## SrCu(CO3)2 in P-1
r2SCAN+U results
mean spins with what they induce (Cu): 1 μB

## Au2TcBr6 in C2/c
r2SCAN+rVV10 results
mean spins with what they induce (Tc): 3 μB

## Co(HSeO3)2·2H2O in P21/c
r2SCAN+U+rVV10 results
mean spins with what they induce (Co): 3 μB

## Mo4Co3 in P6/mmm
DFT-r2SCAN results
mean spins with what they induce (Co): 1.6 μB